First-principles data

When Hf$_{3}$Si$_{2}$As$_{4}$(001) (space group Pmmn, orthorhombic) is calculated with DFT-r2SCAN, the surface formation energy is 0.84 J/m².
When the (221) surface of Ac2GaAlO6 (space group P4/mmm) is calculated with DFT-r2SCAN, the surface formation energy is 1.56 J/m².
When SrCu$_{6}$HgIn$_{6}$O$_{14}$(12$\bar{3}$2) (space group R$\bar{3}$, rhombohedral) is calculated with DFT-PBEsol, the surface formation energy is 0.62 J/m².
We ran DFT-r2SCAN on MgCu2-type HfMo$_{2}$(211) and found that its surface formation energy is 2.96 J/m².
We ran DFT-r2SCAN on Ca$_{2}$BiVO$_{6}$(110) (space group Cmc2$_{1}$, orthorhombic) and found that its surface formation energy is 0.66 J/m².
We ran r²SCAN+rVV10 on ThZr$_{2}$(0001) (space group P6/mmm, hexagonal) and found that its surface formation energy is 1.82 J/m².
When Ta$_{5}$N$_{6}$(11$\bar{2}$2) (space group P6$_{3}$/mcm, hexagonal) is calculated with DFT-r2SCAN, the surface formation energy is 2.21 J/m².
When B$_{14}$As$_{3}$P$_{11}$(40$\bar{1}$) (space group C2, monoclinic) is calculated with r²SCAN+rVV10 (remark: may be polar), the surface formation energy is 2.26 J/m².
We ran r²SCAN+U on Chinese purple(001) (space group I4/mmm, tetragonal) (remark: may be polar) and found that its surface formation energy is 1.41 J/m².
We ran DFT-r2SCAN on the (331) surface of HfCo5 (space group F-43m) and found that its surface formation energy is 2.49 J/m².
We ran r²SCAN+rVV10 on SrGeOSe$_{2}$(100) (space group P2$_{1}$2$_{1}$2$_{1}$, orthorhombic) and found that its surface formation energy is 0.65 J/m².
We ran r²SCAN+rVV10 on Cu$_{2}$CdSiS$_{4}$(10$\bar{1}$) (space group C2/m, monoclinic) and found that its surface formation energy is 0.16 J/m².
We ran DFT-r2SCAN on IrSn$_{3}$(111) (space group Cmce, orthorhombic) and found that its surface formation energy is 0.80 J/m².
We ran DFT-r2SCAN on BaCa$_{2}$O$_{3}$(01$\bar{1}$2) (space group P$\bar{3}$m1, trigonal) and found that its surface formation energy is 0.50 J/m².
When the (11-2) surface of Ti5Ga2 (space group P21/m) is calculated with DFT-PBEsol, the surface formation energy is 2.20 J/m².
When PtW$_{2}$N$_{3}$(10$\bar{1}$1) (space group P$\bar{6}$m2, hexagonal) is calculated with DFT-r2SCAN, the surface formation energy is 2.45 J/m².
We ran DFT-r2SCAN on calcium indium oxide(100) (space group Fd$\bar{3}$m, cubic) and found that its surface formation energy is 1.06 J/m².
When the (210) surface of HfZrFe4Si2 (space group P4/mmm) (no spin) is calculated with DFT-r2SCAN (remark: may be polar), the surface formation energy is 2.82 J/m².
We ran DFT-r2SCAN on the (001) surface of CaBiO(PO4) (space group P21/c) and found that its surface formation energy is 0.59 J/m².
We ran DFT-r2SCAN on Gd$_{3}$CuO$_{6}$(110) (space group P$\bar{1}$, triclinic) and found that its surface formation energy is 1.07 J/m².
When Re$_{4}$IrN(0001) (space group P$\bar{6}$m2, hexagonal) is calculated with DFT-r2SCAN, the surface formation energy is 1.67 J/m².
When ordered Mg$_{0.25}$Zn$_{0.75}$Te(210) (space group P$\bar{4}$3m, cubic) is calculated with r²SCAN+rVV10, the surface formation energy is 0.55 J/m².
We ran r²SCAN+rVV10 on SrCaGe(001) (space group Pnma, orthorhombic) and found that its surface formation energy is 0.79 J/m².
We ran DFT-r2SCAN on VRu$_{5}$Ir$_{2}$(102) (space group Amm2, orthorhombic) and found that its surface formation energy is 3.23 J/m².
We ran DFT-r2SCAN on NaCaCuSi(100) (space group Pmn2$_{1}$, orthorhombic) and found that its surface formation energy is 0.38 J/m².
We ran DFT-r2SCAN on ZrGa$_{2}$Ge(001) (space group I$\bar{4}$m2, tetragonal) and found that its surface formation energy is 1.14 J/m².
When the (001) surface of CsGaTe2 (space group C2/c) is calculated with r²SCAN+rVV10, the surface formation energy is 0.22 J/m².
We ran DFT-r2SCAN on inverse spinel magnesium aluminium oxide(110) (space group P4$_{1}$22, tetragonal) and found that its surface formation energy is 1.46 J/m². Experimentally, MgAl2O4 (spinel, Fd-3m) has a mean surface energy of 1.8 J/m² (surface enthalpy, derived indirectly, oxide melt solution calorimetry).
When SrZr$_{2}$N$_{3}$(01$\bar{1}$2) (space group P$\bar{3}$m1, trigonal) is calculated with DFT-r2SCAN, the surface formation energy is 1.09 J/m².
When TaNiB$_{2}$(111) (space group Cmcm, orthorhombic) is calculated with DFT-r2SCAN, the surface formation energy is 2.90 J/m².
We ran DFT-r2SCAN on the (210) surface of NaCa12BiSn4Te18 (space group P4/mmm) and found that its surface formation energy is 0.40 J/m².
We ran DFT-r2SCAN on the (0001) surface of CoAu7Bi6Sb10 (space group R-3) (no spin) and found that its surface formation energy is 0.61 J/m².